Computed values

Compound	Case	Theory	Remark	Result
VCr4Al	(101) film, about 8 Å thick	DFT (r2SCAN)	doubtful	density of states within about 0.2 eV of the Fermi energy 0.656 states/eV per atom; near-EF spin polarization 25.30 %; maximum site-projected spin moment 3.629 μB
Nb2C	(010) film, about 8 Å thick, with Zr for the outermost Nb	DFT (r2SCAN)	-	calculated band gap Eg 0.00 eV